cubic dirubidium telluride, under uniaxial strain of -3% in the [001] direction by r²SCAN → D_calc 3.203 g cm⁻³, nearest-neighbor distance averaged over all atoms 3.692 Å, minimum first-shell distance around Rb 3.692 Å, largest Rb–ligand distance in the first coordination shell 3.692 Å, mean strain normal to the load axis 0.908 %; vs experiment: unstrained Rb2Te (phase not stated): density = 3.62 g/cm³ (pycnometric)